DFT results

| compound | system | theory | remark | result |
|---|---|---|---|---|
| H-covered Ge(111) | reaction Si2H6(g) + H* → Si2H5* + H2(g) (exchange with a surface group; the molecule's Si atom gives one of its own H atoms to the leaving group, and takes the surface's) at a surface Ge atom, 1.25 nm² surface cell | transition-state theory on RPBE//r2SCAN+rVV10 | not checked against measurements | log10 of the rate of crossing the barrier in s⁻¹ (from the gas at 1 Torr, per free site, 300 °C) -15.5; log10 of the rate of crossing the barrier in s⁻¹ (from the gas at 1 Torr, per free site, 400 °C) -12.5; log10 of the rate of crossing the barrier in s⁻¹ (from the gas at 1 Torr, per free site, 500 °C) -10.3 |
| β-Si$_3$N$_4$ (0001) surface with NH$_2$ and NH densities of 6.0 and 6.0 nm⁻², respectively | reaction N-H* + AlMe3 → N-AlMe2* + CH4 (first ligand exchange), 1.50 nm² surface cell | transition-state theory on ωB97M-V//r2SCAN+rVV10 with a CCSD(T) cluster correction | r2SCAN+rVV10 missed its lab check on barriers | log10 of the rate of crossing the barrier in s⁻¹ (from the gas at 1 Torr, per free site, 300 °C) 0.3; log10 of the rate of crossing the barrier in s⁻¹ (from the gas at 1 Torr, per free site, 400 °C) 0.1; log10 of the rate constant of crossing the barrier in s⁻¹ (from the adsorbed state, 100 °C) -4.6; log10 of the rate constant of crossing the barrier in s⁻¹ (from the adsorbed state, 200 °C) -0.9; log10 of the rate constant of crossing the barrier in s⁻¹ (from the adsorbed state, 300 °C) 1.5; log10 of the rate constant of crossing the barrier in s⁻¹ (from the adsorbed state, 400 °C) 3.1 |
| 2×1-reconstructed Si(001), otherwise H-terminated | reaction SiHCl3(g) → SiHCl2* + Cl* (dissociative adsorption) at the two atoms of one dimer (bare Ge and bare Ge), 2.36 nm² surface cell | transition-state theory on RPBE//r2SCAN+rVV10 | r2SCAN+rVV10 missed its lab check on barriers | log10 of the rate of crossing the barrier in s⁻¹ (from the gas at 1 Torr, per free site, 400 °C) -4.4; log10 of the rate of crossing the barrier in s⁻¹ (from the gas at 1 Torr, per free site, 600 °C) -3.1; log10 of the rate of crossing the barrier in s⁻¹ (from the gas at 1 Torr, per free site, 800 °C) -2.3; log10 of the rate of crossing the barrier in s⁻¹ (from the gas at 1 Torr, per free site, 1000 °C) -1.6 |
| H-covered Si(110) | reaction SnH4(g) + H* → SnH3* + H2(g) (exchange with a surface group; the molecule's Sn atom gives one of its own H atoms to the leaving group, and takes the surface's) at a surface Si atom, 1.25 nm² cell | transition-state theory on ωB97M-V//r2SCAN+rVV10 with a CCSD(T) cluster correction | not checked against measurements | log10 of the rate of crossing the barrier in s⁻¹ (from the gas at 1 Torr, per free site, 400 °C) -9.8; log10 of the rate of crossing the barrier in s⁻¹ (from the gas at 1 Torr, per free site, 600 °C) -6.5; log10 of the rate of crossing the barrier in s⁻¹ (from the gas at 1 Torr, per free site, 800 °C) -4.3; log10 of the rate of crossing the barrier in s⁻¹ (from the gas at 1 Torr, per free site, 1000 °C) -2.8; log10 of the rate constant of crossing the barrier in s⁻¹ (from the adsorbed state, 400 °C) -1.9 |
| amorphous SiO$_2$ surface bearing 1.4 free OH groups per square nanometer | etch step (*O)2SiF2 + Cl2(g) → (*O)SiClF2 + *OCl (Cl2 breaking the Si-O back bond; once the site has reacted with 1 HF), Si site with initial bond lengths Si-F 1.58, 1.58 Å and Si-O 1.59, 1.60 Å, breaking the 1.59 Å bond, 1.45 nm² cell | transition-state theory on RPBE//r2SCAN+rVV10 | r2SCAN+rVV10 missed its lab check on barriers; a lower path may exist; one patch of a glass that a learned potential made; one site of one small amorphous model; the surface is metastable, as it has a lower form | log10 of the rate of crossing the barrier in s⁻¹ (from the gas at 1 Torr, per free site, 25 °C) -47.1; log10 of the rate of crossing the barrier in s⁻¹ (from the gas at 1 Torr, per free site, 250 °C) -26.0; log10 of the rate of crossing the barrier in s⁻¹ (from the gas at 1 Torr, per free site, 600 °C) -14.6 |
| H-terminated 4H-SiC(000$\bar{1}$) with bilayer steps | reaction SiH4(g) + H* → SiH3* + H2(g) (exchange with a surface group; the molecule's Si atom gives one of its own H atoms to the leaving group, and takes the surface's) at a surface Si atom at a step's edge, 2.62 nm² surface cell | transition-state theory on HSE06-D3(BJ)//r2SCAN+rVV10 | not checked against measurements | log10 of the rate of crossing the barrier in s⁻¹ (from the gas at 1 Torr, per free site, 1100 °C) -2.0; log10 of the rate of crossing the barrier in s⁻¹ (from the gas at 1 Torr, per free site, 1350 °C) -0.7; log10 of the rate of crossing the barrier in s⁻¹ (from the gas at 1 Torr, per free site, 1600 °C) 0.2 |